Computed values

Calculations on Sn$_{2}$N$_{2}$S (P6$_{3}$/mmc) with DFT-PBEsol (remark: doubtful) yield an avg. NN distance r$_{NN}$ of 2.267 Å and a ⟨d⟩ from the Sn site to its 4 NNs of 2.182 Å.
With DFT-PBEsol, we obtain for Bi$_{3}$Ni$_{4}$Sb (P$\bar{6}$m2) (+3% [1$\bar{1}$00] uniaxial strain, lateral dimensions fixed) an avg. NN distance r$_{NN}$ of 2.619 Å, a minimum first-shell distance around Sb of 2.665 Å and a distance from antimony to the furthest atom in its first coordination sphere of 2.694 Å.
Calculations on Al$_{3}$B$_{3}$N$_{4}$As$_{2}$ (P3m1) with PBE+D3(BJ) yield an avg. NN distance r$_{NN}$ of 1.857 Å, a lattice parameter a of 2.909 Å and a ⟨d⟩ from the As site to its 3 NNs of 2.345 Å.
With DFT-PBEsol, we obtain for EuIn2As2 (P63/mmc) (+2% uniaxial strain along [1-100], other dimensions held) an avg. NN distance r$_{NN}$ of 2.782 Å, a minimum first-shell distance around As of 2.717 Å and a distance from arsenic to the furthest atom in its first coordination sphere of 3.057 Å.
With DFT-PBE, we obtain for ordered Ge$_{0.5}$Si$_{0.5}$O$_{2}$ (C2) ((001) in-plane biaxial strain of +1.5%, no out-of-plane cell relaxation) an avg. NN distance r$_{NN}$ of 1.658 Å, a minimum first-shell distance around O of 1.618 Å and a distance from oxygen to the furthest atom in its first coordination sphere of 1.757 Å.
With DFT-PBEsol, we obtain for GaAl3O6 (R3) (+5.4% shear strain between [11-20] and [0001]) an avg. NN distance r$_{NN}$ of 1.862 Å, a minimum first-shell distance around Ga of 1.886 Å and a distance from gallium to the furthest atom in its first coordination sphere of 2.147 Å.
Calculations on a 2D form of BSb with DFT-PBEsol yield an avg. NN distance r$_{NN}$ of 2.297 Å, a geometric thickness (center to center of the outermost atoms) of 4.214 Å, a lattice parameter a of 3.141 Å and a ⟨d⟩ from the B site to its 6 NNs of 2.297 Å.
With DFT-PBEsol, we obtain for Sn$_{2}$CdMgO$_{6}$ (R3) ((10$\bar{1}$0) in-plane biaxial strain of +1.5%, no out-of-plane cell relaxation) an avg. NN distance r$_{NN}$ of 2.087 Å, a minimum first-shell distance around Sn of 2.061 Å and a distance from tin to the furthest atom in its first coordination sphere of 2.148 Å.
With DFT-PBEsol, we obtain for SnGe6Si (R3m) (+2% biaxial strain in the (11-20) plane, other dimensions held) an avg. NN distance r$_{NN}$ of 2.491 Å, a minimum first-shell distance around Sn of 2.564 Å and a distance from tin to the furthest atom in its first coordination sphere of 2.691 Å.
Calculations on NbZrN$_{2}$ (P3m1) (+2.25% shear, axes [1$\bar{1}$00] and [0001]) with DFT (LDA) yield an avg. NN distance r$_{NN}$ of 2.024 Å, a minimum first-shell distance around N of 1.977 Å and a distance from nitrogen to the furthest atom in its first coordination sphere of 2.122 Å.
Calculations on a 2D form of TiSSe (uniaxial strain of -1.5% in the sheet plane, transverse to the shortest primitive vector) with DFT-PBEsol yield an avg. NN distance r$_{NN}$ of 2.429 Å, a geometric thickness (center to center of the outermost atoms) of 2.990 Å, a minimum first-shell distance around Se of 2.538 Å, a distance from selenium to the furthest atom in its first coordination sphere of 2.553 Å and a transverse in-plane strain ε$_{trans}$ of 0.290 %.
Calculations on Ge3Si3N8 (P-6) (+3% biaxial strain in the (0001) plane, other dimensions held) with DFT-PBEsol yield an avg. NN distance r$_{NN}$ of 1.798 Å, a minimum first-shell distance around Si of 1.774 Å and a distance from silicon to the furthest atom in its first coordination sphere of 1.781 Å.
Calculations on chalcopyrite AlCuSe$_{2}$ ((001) in-plane biaxial strain of +3%, no out-of-plane cell relaxation) with DFT-PBEsol yield an avg. NN distance r$_{NN}$ of 2.450 Å, a minimum first-shell distance around Cu of 2.450 Å and a distance from copper to the furthest atom in its first coordination sphere of 2.450 Å.
Calculations on MoTiSe$_{2}$S$_{2}$ (P$\bar{6}$m2) ((0001) in-plane biaxial strain of -3%, no out-of-plane cell relaxation) with PBE+D3(BJ) yield an avg. NN distance r$_{NN}$ of 2.455 Å, a minimum first-shell distance around Se of 2.507 Å and a distance from selenium to the furthest atom in its first coordination sphere of 2.507 Å.
Calculations on NbTi$_{3}$O$_{8}$ (P2/m) ((100) in-plane biaxial strain of +3%, no out-of-plane cell relaxation) with DFT-PBE yield an avg. NN distance r$_{NN}$ of 2.001 Å, a minimum first-shell distance around O of 1.963 Å and a distance from oxygen to the furthest atom in its first coordination sphere of 2.203 Å.
With DFT-PBE, we obtain for Ti$_{2}$SrPbO$_{6}$ (P4/mmm) (+4.5% shear, axes [110] and [001]) an avg. NN distance r$_{NN}$ of 2.109 Å, a minimum first-shell distance around Pb of 2.769 Å and a distance from lead to the furthest atom in its first coordination sphere of 2.890 Å.
With DFT-r2SCAN, we obtain for Ga$_{2}$SrH$_{2}$ (P$\bar{3}$m1) (remark: doubtful) an avg. NN distance r$_{NN}$ of 1.858 Å.
With DFT-PBE, we obtain for ordered GaP$_{0.125}$As$_{0.875}$ (Cm) (+1.8% shear, axes [001] and [010]) an avg. NN distance r$_{NN}$ of 2.457 Å, a minimum first-shell distance around As of 2.471 Å and a distance from arsenic to the furthest atom in its first coordination sphere of 2.498 Å.
With DFT-PBE, we obtain for Ga5P3As2 (I-4m2) (on the lattice of In5P3As2) an avg. NN distance r$_{NN}$ of 2.614 Å and a ⟨d⟩ from the Ga site to its 4 NNs of 2.620 Å.
Calculations on Cd2Nb2O7 (Fd-3m) (on the lattice of Cd2Re2O7) with DFT-PBEsol yield an avg. NN distance r$_{NN}$ of 2.026 Å and a ⟨d⟩ from the Nb site to its 6 NNs of 1.952 Å.
With DFT (LDA), we obtain for a 2D form of VTiP$_{2}$S$_{6}$ (in-plane ε$_{xx}$ = ε$_{yy}$ = +1.6%) an avg. NN distance r$_{NN}$ of 2.136 Å, a geometric thickness (center to center of the outermost atoms) of 3.062 Å, a minimum first-shell distance around V of 2.419 Å and a distance from vanadium to the furthest atom in its first coordination sphere of 2.419 Å.
Calculations on Sn$_{3}$PbBa$_{2}$O$_{9}$ (P4/mmm) (+1.2% shear, axes [100] and [001]) with DFT-PBE yield an avg. NN distance r$_{NN}$ of 2.245 Å, a minimum first-shell distance around Ba of 2.935 Å and a distance from barium to the furthest atom in its first coordination sphere of 2.972 Å.
With DFT-r2SCAN, we obtain for ordered Ta$_{0.25}$Nb$_{0.75}$O$_{2}$ (Cmmm) (+1.8% shear, axes [010] and [100]) an avg. NN distance r$_{NN}$ of 1.998 Å, a minimum first-shell distance around Nb of 1.944 Å and a distance from niobium to the furthest atom in its first coordination sphere of 2.177 Å.
With DFT-r2SCAN, we obtain for AlYSc$_{2}$O$_{6}$ (P$\bar{6}$m2) (in the Sc$_{2}$InAlO$_{6}$ lattice) an avg. NN distance r$_{NN}$ of 1.987 Å and a ⟨d⟩ from the Y site to its 5 NNs of 2.074 Å.
With DFT-PBEsol, we obtain for ordered Ga$_{0.2}$Al$_{0.8}$As (R3m) ((11$\bar{2}$0) in-plane biaxial strain of +1%, no out-of-plane cell relaxation) an avg. NN distance r$_{NN}$ of 2.471 Å, a minimum first-shell distance around As of 2.470 Å and a distance from arsenic to the furthest atom in its first coordination sphere of 2.482 Å.
Calculations on W3MoO12 (P4) (-3% biaxial strain in the (001) plane, other dimensions held) with DFT-PBE yield an avg. NN distance r$_{NN}$ of 1.816 Å and a distance from tungsten to the furthest atom in its first coordination sphere of 1.899 Å.
Calculations on Ti$_{2}$ZrSr$_{3}$O$_{9}$ (P4/mmm) ((001) in-plane biaxial strain of +3%, no out-of-plane cell relaxation) with DFT-PBE yield an avg. NN distance r$_{NN}$ of 2.179 Å, a minimum first-shell distance around O of 1.924 Å and a distance from oxygen to the furthest atom in its first coordination sphere of 2.132 Å.
Calculations on VTa$_{4}$N$_{5}$ (P$\bar{6}$m2) ((0001) in-plane biaxial strain of +1.6%, no out-of-plane cell relaxation) with DFT-r2SCAN yield an avg. NN distance r$_{NN}$ of 2.211 Å, a minimum first-shell distance around Ta of 2.224 Å and a distance from tantalum to the furthest atom in its first coordination sphere of 2.245 Å.
Calculations on Y2AuCuSb4 (P-4m2) (+3% biaxial strain in the (001) plane, other dimensions held) with DFT-PBEsol yield an avg. NN distance r$_{NN}$ of 2.980 Å, a minimum first-shell distance around Cu of 2.784 Å and a distance from copper to the furthest atom in its first coordination sphere of 3.314 Å.
Calculations on CeSrH$_{6}$ (R$\bar{3}$m) (+2.25% shear, axes [0001] and [1$\bar{1}$00]) with DFT-PBEsol yield an avg. NN distance r$_{NN}$ of 2.119 Å, a minimum first-shell distance around Ce of 2.242 Å and a distance from cerium to the furthest atom in its first coordination sphere of 2.469 Å.
With DFT-PBE, we obtain for R-Nb$_{2}$O$_{5}$ ((001) in-plane biaxial strain of +2%, no out-of-plane cell relaxation) (remark: doubtful: the pseudopotential, basis or grid may have caused an error) an avg. NN distance r$_{NN}$ of 1.864 Å, a minimum first-shell distance around Nb of 1.760 Å and a distance from niobium to the furthest atom in its first coordination sphere of 2.275 Å.
Calculations on Lu3Sb5O12 (I-43m) (on the lattice of Eu3Sb5O12) with DFT-PBEsol yield an avg. NN distance r$_{NN}$ of 2.037 Å and a ⟨d⟩ from the Lu site to its 4 NNs of 2.218 Å.